With PBE+D3(BJ), we obtain for TiMo3S4Se4 (space group Pm, #6) a mean distance from the Ti site to its 6 nearest neighbours of 2.458 Å.
Calculations on sodium yttrium oxide (NaYO2) (space group R-3m, #166) with DFT (PBE) yield a lowest optical phonon at the zone centre (negative if imaginary) of 124.3 cm⁻¹, a mean electronic relative permittivity of 3.576, a long-wavelength refractive index (mean over directions) of 1.891 and a birefringence (extraordinary less ordinary index) of -0.213.
Calculations on Ga2AlPAs2 (space group I-4m2, #119) with DFT (PBE) yield a bulk modulus of 68 GPa.
With GFN1-xTB (tight binding), we obtain for Al3PAs2 (space group I-4m2, #119) (uniaxially strained by +3.6% along [001]) a volume of 21.8 Å³ per atom.
Calculations on lead lanthanum titanium oxide (PbLaTi2O6) (space group R32, #155) with PET-OMat-S (machine-learned potential) yield a shear modulus (Hill average) of 31.10 GPa, a Young's modulus (Hill average) of 88.05 GPa, an elastic constant C11 of 248.8 GPa, an elastic constant C12 of 169.4 GPa, an elastic constant C13 of 119.3 GPa and an elastic constant C33 of 258.3 GPa.
With SCAN, we obtain for PrHg2 intermetallic (space group P6/mmm, #191) (remark: not the ground state; doubtful: it relaxed to a cell whose proportions differ from the given one's by over 8%) a volume of 25.3 Å³ per atom.
Calculations on TiGeO4 (space group R-3m, #166) (cell parameters taken from SnGeO4) with DFT (r2SCAN) (remark: doubtful) yield a hole mass (harmonic mean over directions) of 2.083 m_e.
Calculations on Pb4Se3S (space group Pm-3m, #221) with rSCAN yield a calculated band gap of 0.48 eV.